{"compound": "tetragonal Rb2KAsClF5", "space_group": "I4mm, tetragonal", "method": "SCAN", "remark": "doubtful: it includes the strain energy of another functional's geometry", "E_mix (ref. Rb2KAsF6 and Rb2KAsCl6, both Fm-3m) [meV atom⁻¹]": -25.08}